Calculated properties

4H-SiC, pair made of a chlorine substitutional on carbon and a phosphorus substitutional on silicon, 4H polytype, charge 0, Cs symmetry, local vibrational mode: the highest of 3, mostly of atoms other than the defect's P, in a phonon gap
functional: RPBE at r²SCAN's lattice
remark: its lab check passed, but had no case like this
harm. freq.: 668 cm^-1

Si(100)-(2×1), with one NH2 and one H on each dimer, and every NH2 on the same side of the row, band of the rock of NH2 bonded to Si (3 modes per cell) at the reacting site after the step N-H* + MoO2Cl2 → N-MoO2Cl* + HCl, 1.2 nm² cell
functional: r²SCAN+rVV10
remark: the product may have lower forms
intensity-weighted harmonic frequency ΣI_iω_i/ΣI_i: 848 cm^-1
harmonic wavenumber ν̃ of the deuterated analogue (D instead of H): 648 cm^-1

clean Rh(111) surface, band of the antisymmetric Mo-O stretch of O bonded to Mo and Rh (one mode per cell) at the reacting site after the step MoO2Cl2 → MoO2Cl* + Cl*, cell area 1.0 nm²
functional: r²SCAN+rVV10
remark: such values missed their lab check in r2SCAN+rVV10; the product may have lower forms
harm. freq.: 793 cm^-1

OH-terminated α-Al2O3(0001) with 15.3 bridging OH nm⁻², band of the bend of OH bonded to two Al (mixed with the bend of OH bonded to two Al and Hf; the lower in wavenumber of 2 such; one mode per cell) at the reacting site after the step O-H* + HfBr4 → O-HfBr3* + HBr, cell area 1.4 nm²
functional: rev-vdW-DF2
remark: such values missed their lab check in r2SCAN+rVV10; the product may have lower forms
harm. freq.: 834 cm^-1

rutile SnO2 in P42/mnm, Al on Sn's site next to N on O's site, charge +4, C1 symmetry, local vibrational mode: the 6th highest of 6 found about its light atoms, in a phonon gap
functional: DFT-r2SCAN
remark: its lab check passed, but had no case like this; the defect has a further local mode, which wasn't calculated
harm. freq.: 415 cm^-1
ν̃_harm (¹⁴N → ¹⁵N at the defect's N): 413 cm^-1

β-Si3N4(0001) surface terminated with 6.0 NH2 and 6.0 NH per nm², band of the twist of CH2 bonded to two C (mixed with the bend of NH bonded to two Si; the lower in wavenumber of 2 such; one mode per cell) at the reacting site after the step Ru(chd)(CO)3 → Ru(chd)(CO)2* + CO (chd = 1,3-cyclohexadiene), cell area 1.5 nm²
functional: rev-vdW-DF2
remark: such values missed their lab check in r2SCAN+rVV10; the product may have lower forms
harm. freq.: 1156 cm^-1

α-cristobalite SiO2(101) with a single-silanol density of 4.9 nm⁻², band of the O-H stretch of weakly hydrogen-bonded OH bonded to Si (the highest in wavenumber of 3 such; one mode per cell) at the reacting site after the step O-H* + HfCp2Cl2 → O-Hf(C5H5)2Cl* + HCl, cell area 1.6 nm²
functional: rev-vdW-DF2
remark: such values missed their lab check in r2SCAN+rVV10; the product may have lower forms
harm. freq.: 3661 cm^-1

hexagonal La2O3 in P-3m1, Si on La's site next to interstitial O, charge -1, at a 4-fold site of O, C1 but nearly Cs symmetry, local vibrational mode: the 2nd highest of 5
functional: DFT-r2SCAN
remark: its lab check passed, but had no case like this; the structure may be metastable in r2SCAN
harm. freq.: 800 cm^-1
wavenumber ν̃ in the harmonic approximation (Si-30 replacing Si-28 on the defect's Si site): 788 cm^-1

clean Ru(0001) surface, band of the C-H stretch of CH2 bonded to C and three Ru (the higher in wavenumber of 2 such; one mode per cell) at the reacting site after the step ZnEt* → Zn* + Et* (earlier: ZnEt2 dissociates at its bond to Et), cell area 1.0 nm²
functional: rev-vdW-DF2
remark: such values missed their lab check in r2SCAN+rVV10; the product may have lower forms
harm. freq.: 2347 cm^-1

ordered Hf0.5Zr0.5O2 in Pc, pair made of an aluminum substitutional on zirconium and a nitrogen substitutional on oxygen, polar orthorhombic phase, Hf and Zr in alternate (001) planes, charge +1, at a 3-fold site of O, C1 symmetry, local vibrational mode: the only one, mainly a stretch of O-N
functional: PBEsol at r²SCAN's lattice
remark: its lab check passed, but had no case like this
harm. freq.: 942 cm^-1

wurtzite ZnO, pair made of a magnesium substitutional on zinc and an interstitial lithium atom, charge +1, Cs symmetry, local vibrational mode: the highest of 5
functional: PBEsol at r²SCAN's lattice
remark: its lab check passed, but had no case like this; may lie within the host's longitudinal optical band
harm. freq.: 576 cm^-1

wurtzite GaN, pair made of a sulfur substitutional on nitrogen and an interstitial fluorine atom, charge 0, Cs symmetry, local vibrational mode: the 3rd highest of 7, mostly of atoms other than the defect's F, in a phonon gap
functional: DFT-r2SCAN
remark: its lab check passed, but had no case like this
harm. freq.: 524 cm^-1

Ir(111) with 0.25 ML of O in fcc hollows, (2×2), band of the twist of CH2 bonded to C and Ir (mixed with the twist of CH2 bonded to two C; wag of CH2 bonded to C and Ir; one mode per cell) at the reacting site after the step Ru(EtCp)2 → C14H17Ru* + H* (Ru(EtCp)2 dissociates at a C-H bond of an ethyl's CH3), cell area 1.0 nm²
functional: r²SCAN+rVV10
remark: such values missed their lab check in r2SCAN+rVV10; the product may have lower forms
harm. freq.: 1099 cm^-1

HfO2 in Pca21, pair made of a zirconium substitutional on hafnium and a native oxygen interstitial, charge 0, at a 3-fold site of O, C1 symmetry, local vibrational mode: the only one, mainly a stretch of O-O
functional: DFT-r2SCAN
remark: its lab check passed, but had no case like this
harm. freq.: 951 cm^-1
harmonic LVM frequency with the defect's ¹⁶O replaced by ¹⁸O: 923 cm^-1
harmonic LVM frequency (¹⁸O instead of ¹⁶O on one atom 1.45 Å away from the defect oxygen): 928 cm^-1

wurtzite AlN, interstitial carbon atom, charge +1, Cs symmetry, local vibrational mode: the only one, mainly a stretch of N-C
functional: PBEsol at r²SCAN's lattice
harm. freq.: 1721 cm^-1

amorphous InGaZnO4 with a surface OH density of 6.9 nm⁻², loss peak (mostly the O-H stretch of hydrogen-bonded OH bonded to two Zn) in the infrared difference spectrum (after less before, reacting groups only, field normal to the surface, 20 cm-1 line width) of the step O-H* + O-WF5* → (O)2WF4* + HF (earlier: WF6 binds at O-H and loses F as HF), cell area 1.2 nm²
functional: r²SCAN+rVV10
remark: such values missed their lab check in r2SCAN+rVV10; one small patch, and a learned potential made the glass; the product may have lower forms
harm. freq.: 3700 cm^-1

clean Mo(110) surface, gain peak (mostly the umbrella of CH3 bonded to three Mo) in the infrared difference spectrum (after less before, reacting groups only, field normal to the surface, 20 cm-1 line width) of the step InMe3 → InMe2* + Me*, cell area 1.1 nm²
functional: r²SCAN+rVV10
remark: such values missed their lab check in r2SCAN+rVV10; the product may have lower forms
harm. freq.: 1240 cm^-1

Ge(100)-(2×1) with coadsorbed SH and H (one pair per dimer, all SH along one edge of the dimer row), band of the Ge-H stretch of GeH bonded to three Ge (4 modes per cell) at the reacting site after the step S-H* + HfCl4 → S-HfCl3* + HCl, cell area 1.3 nm²
functional: r²SCAN+rVV10
remark: the product may have lower forms
intensity-weighted harmonic frequency ΣI_iω_i/ΣI_i: 2103 cm^-1
Morse-corrected vibrational frequency: 2023 cm^-1
harmonic wavenumber ν̃ of the deuterated analogue (D instead of H): 1497 cm^-1

2H-WSe2, pair made of a phosphorus substitutional on selenium and a tungsten monovacancy, 2H polytype, at the measured lattice, charge -1, Cs symmetry, local vibrational mode: the 2nd highest of 2
functional: DFT-r2SCAN
remark: the ground state's spin is unsure
harm. freq.: 334 cm^-1

clean W(110) surface, band of the antisymmetric W-O stretch of O bonded to Mo and three W (one mode per cell) at the reacting site after the step MoO2Cl* → MoO2* + Cl* (earlier: MoO2Cl2 dissociates at its bond to Cl), cell area 1.1 nm²
functional: DFT-PBEsol
remark: such values missed their lab check in r2SCAN+rVV10; other bonds also changed, which the equation doesn't show; the product may have lower forms
harm. freq.: 341 cm^-1

h-BN in P63/mmc, pair made of a magnesium substitutional on boron and an interstitial hydrogen atom, at the measured lattice, charge +1, C1 but nearly Cs symmetry, local vibrational mode: the only one, mainly a stretch of N-H
functional: DFT-HSE06
harm. freq.: 3446 cm^-1

clean Cu(110) surface, band of the symmetric N-C stretch of CH3 bonded to N (one mode per cell) at the reacting site after the step SiMe3(NMe2) → SiMe3* + NMe2*, cell area 1.1 nm²
functional: DFT-PBEsol
remark: such values missed their lab check in r2SCAN+rVV10; the product may have lower forms
harm. freq.: 934 cm^-1